Simulation summary

We ran r2SCAN + transition-state theory with r2SCAN vibrations on scandium monosilicide (ScSi) (Cmcm) (0.2 atomic percent excess scandium) (remark: this method missed its lab check on diffusion in compounds; a lower path may exist) and found that its Arrhenius activation energy at 300 °C of the net-transport (not tracer) diffusivity of Sc (along b) is 3.79 eV, its log10 of the net-transport (not tracer) diffusivity of Sc in cm²/s at 100 °C (along b) is -53.2, its log10 of the net-transport (not tracer) diffusivity of Sc in cm²/s at 300 °C (along b) is -35.3, its log10 of the net-transport (not tracer) diffusivity of Sc in cm²/s at 400 °C (along b) is -30.4, its prefactor of the net-transport (not tracer) diffusivity of Sc (along b) is 0.01 cm²/s and its activation volume of the net-transport (not tracer) diffusivity of Sc (along b) is 0.84 atomic volumes.